Calculations on rhombohedral ordered In$_{0.5}$Ga$_{0.5}$F$_{3}$ (#148) with r2SCAN meta-GGA yield a G-modulus of 33 GPa and a Young's modulus E of 73 GPa.

Calculations on hexagonal NbAlLi$_{2}$O$_{4}$ (#194) with r2SCAN meta-GGA yield a G-modulus of 111 GPa and a Young's modulus E of 271 GPa.

Calculations on trigonal ordered Hf$_{0.5}$Zr$_{0.5}$O (#150) with r2SCAN meta-GGA yield a G-modulus of 132 GPa and a Young's modulus E of 330 GPa.

With r2SCAN+rVV10, we obtain for PbReO3F3 (R3) a G-modulus of 19 GPa and a Young's modulus E of 50 GPa.